Computed values

V3Cr2W7 (Immm), under biaxial strain of +2.4% in the (100) plane | LDA | density of states within about 0.4 eV of the Fermi energy 0.558 states/eV per atom
ordered K0.25Rb0.75F2 (Immm) | GGA-PBEsol (remark: doubtful: the average over energy may be far from the value at the Fermi level itself, and can even change the other way) | density of states within about 0.4 eV of the Fermi energy 0.866 states/eV per atom
ZrRuIrIn (I-4m2) | TASK | density of states within about 0.4 eV of the Fermi energy 0.189 states/eV per atom
Zr3VCo2 (Fmm2) | TPSS | density of states within about 0.4 eV of the Fermi energy 1.295 states/eV per atom
MgLa2GaN (P4/mmm) | GGA-PBEsol | density of states within about 0.4 eV of the Fermi energy 0.519 states/eV per atom | maximum phonon frequency at Γ (simulation cell) 461.5 1/cm
In2SnPb (F222) | GGA-PBEsol | density of states within about 0.4 eV of the Fermi energy 0.494 states/eV per atom | ΔE_mix vs. I41/amd InSn and I41/amd InPb 4.344 meV/atom
CaCdCu4O6 (Pmm2) | GGA-PBEsol | density of states within about 0.4 eV of the Fermi energy 0.287 states/eV per atom | Hill shear modulus 27.80 GPa | Hill-averaged Young's modulus 74.43 GPa | Poisson's ratio (Hill) 0.339 | isotropic aggregate V_P 4.413 km s⁻¹ | isotropic aggregate V_S 2.181 km s⁻¹
Fe2CoNiPd4P4 (I-42m) | LAK | density of states within about 0.4 eV of the Fermi energy 0.359 states/eV per atom
YSc3Al4Si4 (Cm) | rev-vdW-DF2 | density of states within about 0.4 eV of the Fermi energy 0.337 states/eV per atom
Lu6P3TeSe2 (C2/m) | GGA-PBEsol | density of states within about 0.4 eV of the Fermi energy 0.306 states/eV per atom | Hill shear modulus 57.84 GPa | Hill-averaged Young's modulus 142.6 GPa | Poisson's ratio (Hill) 0.233 | isotropic aggregate V_P 4.268 km s⁻¹ | isotropic aggregate V_S 2.520 km s⁻¹
MoWNb2S4Se4 (Pmm2) | GFN1-xTB (tight binding) (remark: doubtful: it relaxed to a cell whose proportions differ from the given one's by over 8%) | density of states within about 0.4 eV of the Fermi energy 0.626 states/eV per atom | maximum phonon frequency at Γ (simulation cell) 344.7 1/cm | ΔE_mix vs. P-6m2 MoNbS2Se2 and P-6m2 WNbS2Se2 -0.864 meV/atom
AlB2-type vanadium diboride | GGA-PBEsol | density of states within about 0.4 eV of the Fermi energy 0.388 states/eV per atom | orientationally averaged unscreened plasma frequency 6.164 eV | ħω_p,ab 5.880 eV | intraband plasma frequency ω_p (E ∥ c) 6.698 eV | orientation-averaged ρλ product 7.115 10⁻¹⁶ Ω m² | ρλ figure of merit for basal-plane transport 7.597 10⁻¹⁶ Ω m²
Hf3Nb5Ru4 (I4/mmm), +2% uniaxial strain along [001] | r²SCAN | density of states within about 0.4 eV of the Fermi energy 0.692 states/eV per atom | uniaxial stress (+ tensile, − compressive) 2.210 GPa
Rh4Cu (I4/m) | WC | density of states within about 0.4 eV of the Fermi energy 1.300 states/eV per atom
InGa2NPAs (P1) | r²SCAN | density of states within about 0.4 eV of the Fermi energy 0.036 states/eV per atom | maximum phonon frequency at Γ (simulation cell) 562.8 1/cm | ΔE_mix vs. Cm Ga3NPAs and Cm In3NPAs 46.64 meV/atom
Mn2OsC6As6 (P-31m) | GGA-PBEsol | density of states within about 0.4 eV of the Fermi energy 0.351 states/eV per atom | spin polarization around the Fermi energy -0.85 % | largest atomic spin magnetic moment 3.917 μB
Ba4PtP (P2/m) | optB88-vdW | density of states within about 0.4 eV of the Fermi energy 0.728 states/eV per atom
Ta3Mo2WB6 (C2) | HSE06 | density of states within about 0.4 eV of the Fermi energy 0.285 states/eV per atom | maximum phonon frequency at Γ (simulation cell) 693.5 1/cm | ΔE_mix vs. Amm2 TaMoB2 and Amm2 TaWB2 -1.348 meV/atom
TiRh3 (R-3m) | MS-PBEl | density of states within about 0.4 eV of the Fermi energy 0.821 states/eV per atom
Hf3Ta3Sn2 (R32) | HSEsol | density of states within about 0.4 eV of the Fermi energy 0.757 states/eV per atom | maximum phonon frequency at Γ (simulation cell) 213.0 1/cm
Sn4Ge7C (P3m1) | LDA | density of states within about 0.4 eV of the Fermi energy 0.239 states/eV per atom
ScNiGe (Pnma), lattice parameters set to TiNiGe values | r²SCAN | density of states within about 0.4 eV of the Fermi energy 0.416 states/eV per atom
SrZnInCdGa (C2) | LDA | density of states within about 0.4 eV of the Fermi energy 0.434 states/eV per atom
lead(IV) sulfide (P6_3mc) | rev-vdW-DF2 | density of states within about 0.4 eV of the Fermi energy 0.426 states/eV per atom
CaYbCo4Ge4 (Cmmm) | r²SCAN (remark: doubtful) | density of states within about 0.4 eV of the Fermi energy 1.417 states/eV per atom
ordered Sn0.375Si0.375Ge0.25 (Cm) | GGA-PBEsol | density of states within about 0.4 eV of the Fermi energy 0.088 states/eV per atom | maximum phonon frequency at Γ (simulation cell) 357.0 1/cm | ΔE_mix vs. C2/m Si3Ge and C2/m Sn3Ge 86.19 meV/atom
Y6Co4NiPd (I4/mmm) | HSE06 | density of states within about 0.4 eV of the Fermi energy 0.440 states/eV per atom | spin polarization around the Fermi energy 16.32 % | largest atomic spin magnetic moment 1.585 μB
Ta3Ge2Sn (P3m1) | GGA-PBEsol | density of states within about 0.4 eV of the Fermi energy 0.729 states/eV per atom
TaMo2AlB8 (P6/mmm) | AM05 | density of states within about 0.4 eV of the Fermi energy 0.316 states/eV per atom
Sr2MgCu (Cmmm) | r²SCAN | density of states within about 0.4 eV of the Fermi energy 0.810 states/eV per atom | maximum phonon frequency at Γ (simulation cell) 169.2 1/cm
GaAl5N5P (P3m1), under biaxial strain of +2% in the (0001) plane | HSE06 | density of states within about 0.4 eV of the Fermi energy 0.024 states/eV per atom
RhSi2 (Fm-3m) | HSEsol | density of states within about 0.4 eV of the Fermi energy 0.233 states/eV per atom